First-principles data

Task: estimate the PBEsol result for Ba$_{3}$PtO$_{4}$ in I4/mmm (-1% biaxial strain parallel to (001)).
Answer: calculated smallest direct gap 1.648 eV

Task: estimate the PET-OMat-S (machine-learned potential) result for ordered Mg$_{0.5}$Zn$_{0.5}$O in P$\bar{3}$m1 (-0.5% uniaxial strain parallel to [0001]).
Answer: mean lattice thermal conductivity at 300 K 5.395 W/(m K), lattice thermal conductivity across the c axis at 300 K 5.991 W/(m K), lattice thermal conductivity along the c axis at 300 K 4.204 W/(m K) and mean lattice thermal conductivity at 300 K with a single isotope of each element 5.481 W/(m K)

Task: estimate the r2SCAN result for ordered SrLaNa$_{0.5}$Li$_{0.5}$SSe$_{2}$ in Amm2.
Answer: hole mass (harmonic mean over directions) 1.078 m_e and highest zone-centre vibration of the computed cell 419.5 cm⁻¹

Q: What does r2SCAN give for CsGeH$_{3}$ in R3m?
A: The mean electron mass is 0.95 m_e.